Computed values

| formula | case | functional | Hirshfeld spin population on the dimethyl ether ligand |
|---|---|---|---|
| gaseous ScCl3(OMe2)⁻ | doublet, anion of: trichloro(dimethyl ether)scandium | ωB97X-D3(BJ) | 0.06 |